triclinic Zn3Fe4Mo6O24 [P-1] by r2SCAN+U => Zn 3d electron count per atom (filled states) 9.9, centroid of the occupied Zn 3d PDOS (E_VBM = 0) -6.67 eV, Fe 3d electron count per atom (filled states) 6.1, centroid of the occupied Fe 3d PDOS (E_VBM = 0) -3.94 eV, Mo 4d electron count per atom (filled states) 3.4, centroid of the occupied Mo 4d PDOS (E_VBM = 0) -6.12 eV
orthorhombic CaIrIn2 [Cmcm] by r2SCAN => first-neighbor distance r(Ir–In) 2.76 angstrom, first-neighbor distance r(Ca–Ir) 2.97 angstrom
orthorhombic Ba2SiP3 [Cmce] by r2SCAN+rVV10 => average Bader charge of Ba 1.37 e, average Bader charge of Si 1.80 e, average Bader charge of P -1.51 e
tetragonal CoRhIrPt [P4mm] by r2SCAN => Fermi-level DOS including spin-orbit effects 1.05 per eV per atom, cohesive energy per atom with spin-orbit coupling (SOC) 5.39 eV atom⁻¹
tetragonal Zr2RhIn [P4/mmm] by r2SCAN => zirconium 4d density of states at the Fermi energy per eV per zirconium atom 1.00, rhodium 4d density of states at the Fermi energy per eV per rhodium atom 0.49, indium 5s density of states at the Fermi energy per eV per indium atom 0.025, indium 5p density of states at the Fermi energy per eV per indium atom 0.22
monoclinic C12H12N4O7 [P2_1] by r2SCAN+rVV10 shifted to the HSE06 gap => principal refractive index at 589 nm (14° from a) 1.70, RI at 589 nm (17° from the c axis) 2.06, refractive index n along [010] at λ = 589 nm 2.09
rhombohedral ordered Mg0.5Zn0.5Te0.5Se0.5 [R3m] by r2SCAN+rVV10 shifted to the HSE06 gap => calculated E_onset − E_g 0.07 eV, direct absorption onset at α = 10 μm⁻¹ 3.46 eV, direct-transition absorption coefficient α(589 nm) 0.00 per μm, theoretical maximum power conversion efficiency of a 0.5 μm thick solar cell from direct absorption 9.6 %
ScIr2Sn2 [Pmmn] by r2SCAN => avg. Bader vol. (Sc) 10.3 Å3, avg. Bader vol. (Ir) 23.7 Å3, avg. Bader vol. (Sn) 19.4 Å3
LiZnF4 [P21/c] by r2SCAN => ΔH_f -2.34 eV atom⁻¹
tetragonal K2AuCl4 [P4/mmm] by r2SCAN+rVV10 => ΔH_f -1.51 eV atom⁻¹
Sr6Ag5Zn [Cmmm] by r2SCAN => compression modulus 31 GPa
monoclinic ordered SnTe0.2Se0.8 [C2/m], 119Sn Mössbauer spectrum by r2SCAN+rVV10 => average isomer shift relative to CaSnO3 or SnO2 3.63 mm/s